According to PBEsol on r2SCAN geometries, aluminum on a ruthenium site at a coherent twin boundary (CTB) on (10$\bar{1}$1) in Ru (space group #194) (remark: not checked against measurements) has a segregation energy (on the tighter site in the fault plane, negative if bound) of -0.422 eV.
At the r2SCAN+rVV10 on rescaled rev-vdW-DF2 geometries level, O in place of one Ni atom 0.7 Å below the Ni-terminated δ-Ni2Si(100) surface (axes b < a < c, O relaxes off the site) (remark: the same calculation in rev-vdW-DF2 missed its lab check on pure metals) shows a segregation energy (from the like site 3.8 Å deep, negative if this site is favored) of -1.90 eV.
At the DFT (r2SCAN) level, Ta_Rh at the (111) intrinsic stacking fault in Rh (space group #225) (remark: not checked against measurements) shows a segregation energy (on the site nearest the fault plane, negative if bound) of -0.177 eV.
At the r2SCAN+rVV10 on rescaled rev-vdW-DF2 geometries level, Co/Si-terminated CoSi(100) with one Co atom 3.0 Å below the surface replaced by Ti (remark: the same calculation in rev-vdW-DF2 missed its lab check on pure metals; the slab may have a lower magnetic state) shows a segregation energy (from the like site 4.3 Å deep, negative if this site is favored) of -0.67 eV.
At the DFT (r2SCAN) level, Ge on Al's site at the inversion domain boundary of the type IDB* on (10-10) in AlN (space group P63mc) (charge +1) (remark: not checked against measurements) shows a segregation energy (on the site nearest the fault plane, negative if bound) of 0.113 eV and a segregation energy (on the lowest site near the fault, negative if bound) of -0.019 eV.
According to PBEsol on r2SCAN geometries, substitutional B on the Si site at the (111) extrinsic stacking fault in SiC (space group #216) (charge -1) (remark: not checked against measurements) has a segregation energy (on the site nearest the fault plane, negative if bound, from the side of the polar fault on which the guest's energy is lower) of 0.107 eV and a segregation energy (on the lowest site near the fault, negative if bound, from the side of the polar fault on which the guest's energy is lower) of 0.016 eV.
At the HSE06 on r2SCAN geometries level, Al on Ga's site at the prismatic stacking fault on (11-20) in GaN (space group P63mc) (with a shift of 1/2[1-101], charge 0) (remark: not checked against measurements) shows a segregation energy (on the site nearest the fault plane, negative if bound) of 0.009 eV and a segregation energy (on the lowest site near the fault, negative if bound) of -0.054 eV.
At the DFT (r2SCAN) level, Br on Te's site at the intrinsic stacking fault on (111) in CdTe (space group F-43m) (charge +1) (remark: not checked against measurements) shows a segregation energy (on the site nearest the fault plane, negative if bound, from the side of the polar fault on which the guest's energy is lower) of -0.006 eV and a segregation energy (on the lowest site near the fault, negative if bound, from the side of the polar fault on which the guest's energy is lower) of -0.009 eV.
At the DFT (r2SCAN) level, V_N at the peak of the γ-line for 1/2[1$\bar{1}$0] shear on the (110) plane in TiN (space group #225) (remark: not checked against measurements) shows a segregation energy (on the site nearest the fault plane, negative if bound) of 0.059 eV and a segregation energy (on the lowest site near the fault, negative if bound) of 0.006 eV.
At the HSE06 on r2SCAN geometries (VASP) level, Sn substituting for Ga at the (110) antiphase boundary in GaSb (space group #216) (charge +1) (remark: not checked against measurements) shows a segregation energy (on the site nearest the fault plane, negative if bound) of -0.190 eV.
At the HSE06 on r2SCAN geometries (VASP) level, He in an interstitial site at the coherent twin boundary with (111) twin plane in Si (space group #227) (charge 0) (remark: not checked against measurements) shows a segregation energy (on the lowest site in the fault, negative if bound) of -0.329 eV.
According to HSE06 on r2SCAN geometries (VASP), Na interstitial at the (111) intrinsic stacking fault in InP (space group #216) (charge +1) (remark: not checked against measurements; uncertain by about 0.005 eV from the potential step across the fault) has a segregation energy (on the lowest site in the fault, negative if bound, from the side of the polar fault on which the guest's energy is lower) of -0.261 eV.
At the RPBE on r2SCAN geometries level, substitutional Sc solute on the Ti site at the (0001) deformation fault (I2) in Ti (space group #194) (remark: not checked against measurements) shows a segregation energy (on the site nearest the fault plane, negative if bound) of 0.048 eV and a segregation energy (on the lowest site near the fault, negative if bound) of 0.004 eV.
At the r2SCAN (VASP) level, Zn_Ag at the (111) intrinsic stacking fault in Ag (space group #225) (remark: not checked against measurements) shows a segregation energy (on the site nearest the fault plane, negative if bound) of -0.006 eV.
According to RPBE on r2SCAN geometries, La_Pt at the (111) intrinsic stacking fault in Pt (space group #225) (remark: not checked against measurements) has a segregation energy (on the site nearest the fault plane, negative if bound) of -0.437 eV.
At the r2SCAN (VASP) level, Bi_Ge at the (111) intrinsic stacking fault in Ge (space group #227) (charge 0, with its carrier, as in a heavily doped crystal) (remark: not checked against measurements) shows a segregation energy (on the site nearest the fault plane, negative if bound) of -0.108 eV.
According to RPBE on r2SCAN geometries, Co on Ir's site at the intrinsic stacking fault on (111) in Ir (space group Fm-3m) (remark: not checked against measurements) has a segregation energy (on the site nearest the fault plane, negative if bound) of -0.178 eV.
According to r2SCAN (VASP), N on Sb's site at the intrinsic stacking fault on (111) in InSb (space group F-43m) (charge 0) (remark: not checked against measurements; the reference site may not be converged) has a segregation energy (on the site nearest the fault plane, negative if bound) of 0.019 eV.
At the PBEsol on r2SCAN geometries level, rhenium on a tantalum site at a coherent twin boundary (CTB) on (112) in Ta (space group #229) (after sliding sideways from the ideal structure) (remark: not checked against measurements) shows a segregation energy (on the site nearest the fault plane, negative if bound) of 0.283 eV and a segregation energy (on the lowest site near the fault, negative if bound) of 0.069 eV.
According to r2SCAN (VASP), C on Ga's site at the extrinsic stacking fault on (111) in GaAs (space group F-43m) (charge +1) (remark: not checked against measurements; uncertain by about 0.005 eV from the potential step across the fault) has a segregation energy (on the site nearest the fault plane, negative if bound, from the side of the polar fault on which the guest's energy is lower) of -0.013 eV and a segregation energy (on the lowest site near the fault, negative if bound, from the side of the polar fault on which the guest's energy is lower) of -0.032 eV.
At the PBEsol on r2SCAN geometries level, B on Al's site at the intrinsic stacking fault on (111) in AlAs (space group F-43m) (charge 0) (remark: not checked against measurements) shows a segregation energy (on the site nearest the fault plane, negative if bound) of 0.023 eV and a segregation energy (on the lowest site near the fault, negative if bound) of -0.012 eV.
At the r2SCAN (VASP) level, Pd on Au's site at the intrinsic stacking fault on (111) in Au (space group Fm-3m) (remark: not checked against measurements) shows a segregation energy (on the site nearest the fault plane, negative if bound) of 0.059 eV and a segregation energy (on the lowest site near the fault, negative if bound) of 0.005 eV.
At the BEEF-vdW on rescaled rev-vdW-DF2 geometries level, I in place of one Si atom in the top plane of the Si-terminated MnP-type RhSi(011) surface (axes b < a < c, I relaxes off the site) (remark: the same calculation in rev-vdW-DF2 missed its lab check on pure metals; reference state: a whole plane shifted sideways, so it may depend on the slab's size) shows a segregation energy (from the like site 4.2 Å deep, negative if this site is favored) of -3.40 eV.
According to RPBE on rescaled rev-vdW-DF2 geometries, I in place of one Al atom 2.9 Å below the Al-terminated NiAl(100) surface (remark: the same calculation in rev-vdW-DF2 missed its lab check on pure metals) has a segregation energy (from the like site 5.7 Å deep, negative if this site is favored) of -0.33 eV.
According to DFT (r2SCAN), Ga on Zn's site at the intrinsic stacking fault on (111) in ZnTe (space group F-43m) (charge +1) (remark: not checked against measurements) has a segregation energy (on the site nearest the fault plane, negative if bound, from the side of the polar fault on which the guest's energy is lower) of 0.005 eV and a segregation energy (on the lowest site near the fault, negative if bound, from the side of the polar fault on which the guest's energy is lower) of 0.002 eV.
At the RPBE on rescaled r2SCAN geometries (VASP) level, Sc on Al's site at the coherent twin boundary on (111) in Al3Sc (space group Pm-3m) (a mirror twin) (remark: not checked against measurements) shows a segregation energy (on the site nearest the fault plane, negative if bound) of 0.047 eV and a segregation energy (on the lowest site near the fault, negative if bound) of -0.059 eV.
According to DFT (r2SCAN), substitutional Co on the Zn site at the (10$\bar{1}$0) IDB* in ZnO (space group #186) (charge 0) (remark: not checked against measurements) has a segregation energy (on the site nearest the fault plane, negative if bound) of -0.009 eV.
According to HSE06 on r2SCAN geometries (VASP), P on As's site at the intrinsic stacking fault on (111) in InAs (space group F-43m) (charge 0) (remark: not checked against measurements) has a segregation energy (on the site nearest the fault plane, negative if bound) of -0.001 eV and a segregation energy (on the lowest site near the fault, negative if bound) of -0.001 eV.
At the r2SCAN (VASP) level, Ge_Al at the (111) intrinsic stacking fault in Al (space group #225) (remark: not checked against measurements) shows a segregation energy (on the site nearest the fault plane, negative if bound) of -0.070 eV.
At the DFT (r2SCAN) level, copper on a niobium site at a coherent twin boundary (CTB) on (112) in Nb (space group #229) (after sliding sideways from the ideal structure) (remark: not checked against measurements; the reference site may not be converged) shows a segregation energy (on the site nearest the fault plane, negative if bound) of -0.098 eV.
According to RPBE on r2SCAN geometries, Co replacing W at the peak of the γ-surface path for a 1/2[11$\bar{1}$] displacement on (112) in W (space group #229) (remark: not checked against measurements; the reference site may not be converged) has a segregation energy (on the site nearest the fault plane, negative if bound) of -0.874 eV.
According to HSE06 on r2SCAN geometries, the Se vacancy at the coherent twin boundary on (111) in ZnSe (space group F-43m) (a rotation twin, charge 0) (remark: not checked against measurements) has a segregation energy (on the site nearest the fault plane, negative if bound) of -0.010 eV and a segregation energy (on the lowest site near the fault, negative if bound) of -0.052 eV.